Simulation summary

compound; symmetry; case; method; remark; net spin moment of the cell [μB]; largest spin moment on one atom [μB]
ordered In0.75Ga0.25P; P3m1, trigonal; neutral P monovacancy (VP) (site 3 of 8), 48-atom supercell; SCAN; doubtful: the moment doesn't fit the electron count, so bands are partly filled on this k-mesh; 0.778; 0.105